Computed values

Q: What does r2SCAN-D4//ωB97X-D3(BJ) give for the entrance-channel complex of the gas-phase MoCl5 + Al(CH3)3 → Mo(CH3)Cl4 + Al(CH3)2Cl exchange reaction (in the doublet electronic state) (remark: not checked against measurements)?
A: The relative enthalpy at 298 K (vs. separated reactants) is -40.6 kJ mol⁻¹.

Q: What does DFT-PBEsol give for Sb on Ni's site in NiSi2 (space group Fm-3m) (remark: not checked against measurements)?
A: The relaxation volume is 26.6 Å^3, the dE_f/dε for biaxial strain in the (001) plane, tension positive is -153 meV/% and the strain derivative of the defect formation energy under uniaxial tension along [100] is -44 meV/%.